Simulation summary

Fe4TiSi3 (P4/mmm) by AM05 => density of states within about 0.2 eV of the Fermi level 0.259 states/eV per atom